We ran r²SCAN+rVV10 on C5H8BF3N2 (P21/m) and found that its per-atom electron population of the occupied C(2p) states is 2.9, its DOS-weighted average of E − E_VBM over occupied C 2p states is -5.04 eV, its per-atom electron population of the occupied H(1s) states is 0.6, its DOS-weighted average of E − E_VBM over occupied H 1s states is -5.49 eV, its per-atom electron population of the occupied B(2p) states is 1.0 and its DOS-weighted average of E − E_VBM over occupied B 2p states is -6.35 eV.
When SrLa7Cu4Sn4O24 (Pm) is calculated with DFT (r2SCAN), the D(E_F) is 0.19 per eV per atom.
When TaCo2Al5 (I4/mmm) is calculated with DFT (r2SCAN), the V/N is 13 Å³ per atom.
We ran r²SCAN+rVV10 on Ba3CaU2S9 (P-3m1) and found that its magnetic moment is 0.0 Bohr magnetons per atom.
When YRu2Zn20 (Fd-3m) is calculated with DFT (r2SCAN), the V/N is 15 Å³ per atom.
We ran r²SCAN+rVV10 on K6Te2Se (Immm) and found that its per-atom electron population of the occupied K(3p) states is 6.0, its DOS-weighted average of E − E_VBM over occupied K 3p states is -13.37 eV, its per-atom electron population of the occupied Te(5s) states is 1.8, its DOS-weighted average of E − E_VBM over occupied Te 5s states is -8.68 eV, its per-atom electron population of the occupied Te(5p) states is 5.4 and its DOS-weighted average of E − E_VBM over occupied Te 5p states is -0.24 eV.
We ran r²SCAN+rVV10 on CsAuPuTe3 (P21/m) and found that its ΔE to next VB (same spin) is 0.00 eV.
When Ti7S12 (P-1) is calculated with DFT (r2SCAN), the resistivity–mean free path product along the worst axis is 267 ×10⁻¹⁶ Ω m².
When La4FeAu (C2/c) is calculated with DFT (r2SCAN), the D(E_F) is 0.89 per eV per atom.
When K2PdRh2O6 (C2/m) is calculated with DFT (r2SCAN), the V/N is 14 Å³ per atom.
When Rb10Se4S (I4/m) is calculated with r²SCAN+rVV10, the C16 is 0.8 GPa.
When RbAsO2 (Pbcm) is calculated with r²SCAN shifted to the HSE06 gap, the n_∞ is 1.75, the optical permittivity ε_opt is 3.05, the real refractive index (589 nm) is 1.78, the long-wavelength birefringence is 0.113, the birefringence value (Δn) at λ = 589 nm is 0.127 and the Abbe number is 32.
When CsLuMnS3 (Cmcm) is calculated with DFT (r2SCAN), the average spin moment per Mn atom including induced moments is 4.87 Bohr magnetons.
We ran DFT (r2SCAN) on Ti5Si2Te2 (Cmce) and found that its color coordinate L* is 73, its a* coordinate in CIELAB color space is 2, its b* (CIELAB color) is 5 and its chroma (C*_ab) is 5.
We ran DFT (r2SCAN) on YScS (P3m1) and found that its per-atom electron population of the occupied Y(4d) states is 2.1, its mean energy of the filled yttrium 4d states measured from the Fermi level is -2.17 eV, its per-atom electron population of the occupied Sc(3d) states is 1.8, its mean energy of the filled scandium 3d states measured from the Fermi level is -1.93 eV, its per-atom electron population of the occupied S(3p) states is 4.7 and its mean energy of the filled sulfur 3p states measured from the Fermi level is -5.24 eV.
When SrLaCu2 (R3m) is calculated with r²SCAN+rVV10, the magnetic moment is 0.0 Bohr magnetons per atom.